With HSE06, we obtain for KSnBr3 (Cmcm) a calculated VBM–CBM gap of 2.73 eV.
With r²SCAN, we obtain for Na3BaSi3 (P63/m) a calculated VBM–CBM gap of 0.00 eV.